Simulation summary

Formula, System, Method, Remark, Result
amorphous InGaO_x (In/Ga = 1/5), "Ga atom (bonded to 5 O; 3.97 Å from the defect) at an O vacancy (charge +2; the missing O was bonded to 1 In and 2 Ga; nearest metals Ga at 2.2 Å, In at 2.3 Å, Ga at 2.7 Å, Ga at 2.9 Å and Ga at 3.3 Å)", r2SCAN, such values missed their lab check; a learned potential made the glass, quadrupole coupling C_Q of ⁷¹Ga -8.3 MHz; field-gradient asymmetry η 0.79
amorphous InGaO_x (In/Ga = 2/1), "Ga atom (bonded to 5 O at 1.86 to 2.09 Å), melt-quench model no. 6, without defects", r2SCAN with semicore states, "such values missed their lab check; a learned potential made the glass; the sign means little, as η is near 1", quadrupole coupling C_Q of ⁷¹Ga -11.9 MHz
amorphous form of Ga2O3, "Ga atom (bonded to 4 O; 3.94 Å from the defect) at an O vacancy (charge 0; the missing O was bonded to 3 Ga; nearest metals Ga at 1.6 Å, Ga at 1.6 Å, Ga at 2.7 Å, Ga at 3.1 Å and Ga at 3.6 Å)", HSE06 on r2SCAN geometries, such values missed their lab check; a learned potential made the glass, quadrupole coupling C_Q of ⁷¹Ga -14.7 MHz
amorphous GaZnO_x (Ga/Zn = 5/1), "Ga atom (bonded to 4 O; 2.90 Å from the defect) at interstitial H (charge +1; as a hydroxyl; nearest metals Ga at 2.4 Å, Ga at 2.5 Å, Ga at 2.9 Å, Ga at 3.0 Å and Ga at 3.0 Å)", LAK on r2SCAN geometries, such values missed their lab check; a learned potential made the glass, quadrupole coupling C_Q of ⁷¹Ga -15.0 MHz
amorphous InGaZnO_x (In/Ga/Zn molar ratio 2/3/1), "Ga atom (bonded to 5 O; 3.53 Å from the defect) at an O vacancy holding one H (charge -1; as H on metal; the missing O was bonded to 1 In, 2 Ga and 1 Zn; nearest metals In at 1.6 Å, Ga at 2.0 Å, Ga at 2.1 Å, Zn at 2.7 Å and Ga at 3.5 Å)", r2SCAN, "such values missed their lab check; a learned potential made the glass; it may ionize in a larger cell; metals trap two of the electrons, and in HSE06 such forms are almost never as stable as charge +1", quadrupole coupling C_Q of ⁷¹Ga 8.4 MHz; field-gradient asymmetry η 0.54
amorphous GaZnO_x (Ga/Zn = 1/1), "Ga atom (bonded to 4 O; 3.36 Å from the defect) at an O vacancy holding two H (charge +2; as one H on metal and a hydroxyl; the missing O was bonded to 2 Ga and 1 Zn; nearest metals Ga at 1.7 Å, Ga at 1.9 Å, Zn at 2.3 Å, Zn at 2.7 Å and Ga at 3.4 Å)", LAK on r2SCAN geometries, such values missed their lab check; a learned potential made the glass, quadrupole coupling C_Q of ⁷¹Ga 23.9 MHz
amorphous Ga-Zn oxide (Ga:Zn = 2:1), "Ga atom (with a share of the trapped electrons; neighbours O at 1.87, 1.91 and 2.01 Å; nearest metal Ga at 2.43 Å; 1.79 Å from the defect) at an O vacancy (charge 0; the missing O was bonded to 2 Ga and 2 Zn; nearest metals Ga at 1.6 Å, Ga at 1.8 Å, Zn at 2.5 Å, Zn at 2.6 Å and Zn at 2.8 Å)", r2SCAN, such values missed their lab check; a learned potential made the glass, quadrupole coupling C_Q of ⁷¹Ga -28.6 MHz; field-gradient asymmetry η 0.62
amorphous InGaZnO_x (In/Ga/Zn molar ratio 1/4/1), "Ga atom (bonded to 4 O; 3.13 Å from the defect) at interstitial H (charge -1; as H on metal; nearest metals Ga at 1.7 Å, Zn at 1.9 Å, Zn at 2.6 Å, Ga at 3.1 Å and Ga at 3.3 Å)", r2SCAN, such values missed their lab check; a learned potential made the glass; usually not the lowest form at this charge, quadrupole coupling C_Q of ⁷¹Ga -15.0 MHz; field-gradient asymmetry η 0.83
amorphous InGaO_x (In/Ga = 1/2), "Ga atom (bonded to 5 O; 3.66 Å from the defect) at an O vacancy holding one H (charge -1; as H on metal; the missing O was bonded to 3 In and 1 Ga; nearest metals Ga at 1.8 Å, In at 2.2 Å, In at 2.4 Å, In at 2.7 Å and Ga at 2.8 Å)", LAK on r2SCAN geometries, "such values missed their lab check; a learned potential made the glass; metals trap two of the electrons, and in HSE06 such forms are almost never as stable as charge +1; includes a lasting rearrangement of the glass; the sign means little, as η is near 1", quadrupole coupling C_Q of ⁷¹Ga 8.6 MHz
amorphous GaZnO_x (Ga/Zn = 1/2), "Ga atom (bonded to 4 O at 1.83 to 1.92 Å), melt-quench model no. 7, without defects", r2SCAN with semicore states, such values missed their lab check; a learned potential made the glass, quadrupole coupling C_Q of ⁷¹Ga 17.6 MHz
amorphous In-Ga-Zn oxide (In:Ga:Zn = 3:2:1), "Ga atom (bonded to 4 O at 1.85 to 1.90 Å), defect-free, quenched sample 4", LAK on r2SCAN geometries, such values missed their lab check; a learned potential made the glass, quadrupole coupling C_Q of ⁷¹Ga 14.9 MHz